First-principles data

At the r2SCAN+rVV10 level, polar orthorhombic (Pca21) HfO2 with Y on 6.25% of the cation sites and Nb on 6.25% of the cation sites ((001) film at 0% biaxial strain, one quasi-random Hf28Y2Nb2O64 cell, uniform polarization reversal through the tetragonal structure) shows an anion switching displacement relative to the cations (mean) of 0.569 Å and an effective anion charge averaged over the switching path of -1.96 e.
At the r2SCAN+rVV10 level, polar orthorhombic (Pca21) HfO2 with Mg on 6.25% of the cation sites and Ta on 12.5% of the cation sites (stress-free, one quasi-random Hf26Ta4Mg2O64 cell, uniform polarization reversal through the tetragonal structure) (remark: the tetragonal structure is distorted) shows an anion switching displacement relative to the cations (mean) of 0.552 Å and an effective anion charge averaged over the switching path of -1.95 e.
According to r2SCAN+rVV10, polar orthorhombic (Pca21) Hf0.5Zr0.5O2 with Y on 6.25% of the cation sites and Ta on 6.25% of the cation sites ((001) film at +2% biaxial strain, one quasi-random Hf14Zr14Y2Ta2O64 cell, uniform polarization reversal with oxygen crossing the cation planes, through Pbcm) has an anion switching displacement relative to the cations (mean) of 0.735 Å and an effective anion charge averaged over the switching path of -2.09 e.
According to r2SCAN+rVV10, polar orthorhombic (Pca21) Hf0.5Zr0.5O2 with Er on 6.25% of the cation sites and compensating vacancies on 1.56% of the O sites ((001) film at +2% biaxial strain, one quasi-random Hf15Zr15Er2O63 cell, uniform polarization reversal with oxygen crossing the cation planes, through Pbcm) has an anion switching displacement relative to the cations (mean) of 0.732 Å and an effective anion charge averaged over the switching path of -2.08 e.
According to r2SCAN+rVV10, polar orthorhombic (Pca21) HfO2 with N on 3.12% of the anion sites and compensating vacancies on 1.56% of the O sites ((001) film at 0% biaxial strain, Hf32O61N2 cell, uniform polarization reversal with oxygen crossing the cation planes, through Pbcm) has an anion switching displacement relative to the cations (mean) of 0.700 Å and an effective anion charge averaged over the switching path of -2.03 e.
According to r2SCAN+rVV10, wurtzite-type AlN with magnesium substituted on 8.33% and titanium on 8.33% of the cation sites ((0001) film at -1% biaxial strain, one quasi-random Al40Mg4Ti4N48 cell, uniform polarization reversal through the layered hexagonal structure) has an anion switching displacement relative to the cations (mean) of 1.188 Å and an effective anion charge averaged over the switching path of -2.97 e.
At the r2SCAN+rVV10 level, polar orthorhombic (Pca21) Hf0.5Zr0.5O2 ((011) film at -2% biaxial strain, one quasi-random Hf16Zr16O64 cell, uniform polarization reversal with the polar and spacer layers swapping roles) shows an anion switching displacement relative to the cations (mean) of 0.593 Å and an effective anion charge averaged over the switching path of -1.98 e.